{"formula": "PdAg₃", "sg": "P6₃/mmc", "case": "(101̄1) slab, 10.1 Å thin film", "xc": "r2SCAN-L", "remark": "doubtful: it includes the strain energy of another functional's geometry", "surface energy γ [J m-2]": 1.1}
{"formula": "Rb₂TiF₅", "sg": "Immm", "case": "(1 0 0) slab, 10.0 Å thin film", "xc": "r2SCAN", "maximum spin magnetic moment on a single atom [μB]": 0.775}
{"formula": "Ta₂RuAl₃", "sg": "P6₃/mmc", "case": "neutral vacant Ru site (VRu), 36-atom simulation cell", "xc": "LDA", "average DOS within approximately ±0.4 eV of the Fermi level [states/eV per atom]": 0.658}
{"formula": "Sr4IrPd", "sg": "C2/c", "case": "(001) surface, 12.8 Å film", "xc": "MS-B86bl", "remark": "doubtful: it includes the strain energy of another functional's geometry", "surface energy γ [J m-2]": 0.3}
{"formula": "ordered Sn₀.₂₅Ge₀.₇₅Se₂", "sg": "C2", "xc": "LDA", "remark": "doubtful: it includes the strain energy of another functional's geometry", "heat of formation [eV atom⁻¹]": -0.2}
{"formula": "WNi₇", "sg": "P6̄m2", "case": "Mn substituting for Ni (MnNi) (site 3 of 3), 1 out of 21", "xc": "vdW-DF-cx", "average DOS within approximately ±0.4 eV of the Fermi level [states/eV per atom]": 1.259, "spin polarisation in the vicinity of the Fermi level [%]": -6.97, "total magnetic moment per cell [μB]": 3.387, "maximum spin magnetic moment on a single atom [μB]": 2.502}
{"formula": "Ti₂Pt₃S₅Se₅", "sg": "Cm", "case": "atomically thin sheet, 2 layers thick", "xc": "r2SCAN+D3(BJ)", "nearest-neighbor distance averaged over all atoms [angstrom]": 2.416, "vertical height h between the lowest and highest atoms [angstrom]": 9.130, "average interlayer spacing [angstrom]": 5.810}
{"formula": "Nb₂Pt₉Au", "sg": "P4/mmm", "xc": "r2SCAN", "average DOS within approximately ±0.4 eV of the Fermi level [states/eV per atom]": 0.455}